SbAsS$_3$ (space group P2$_1$, No. 4) by r²SCAN+rVV10 -> magnetic moment 0.0 μB per atom
bornhardtite (Co$_3$Se$_4$) by HSE -> computed band gap 1.2 eV